Simulation summary

r2SCAN+rVV10 run on amorphous SiO2 with 4.1 OH per nm², band of the O-H stretch of hydrogen-bonded OH bonded to Si (the highest in wavenumber of 3 such; one mode per cell) at the reacting site before the step O-H* + SiMe3Cl → O-SiMe3* + HCl, 1.5 nm² cell (remark: not checked against measurements; one small patch, and a learned potential made the glass) finished: IR intensity per cell with the field normal to the surface = 4.9 km/mol
r2SCAN+rVV10 run on (2×1)-reconstructed Si(100) surface with each dimer capped by one NH₂ and one H and all NH₂ on the same side of the row, band of the Si-N stretch of NH bonded to Mo and Si (mixed with the Mo-N stretch of NH bonded to Mo and Si; motion of the slab's own bonds; one mode per cell) at the reacting site after the step N-H* + MoO2Cl2 → N-MoO2Cl* + HCl, supercell cross-section 1.2 nm² (remark: not checked against measurements; this method's intensities are noisy on Si and Ge, and weak ones by twofold or more; the product may have lower forms) finished: IR intensity per cell with the field normal to the surface = 0.0 km/mol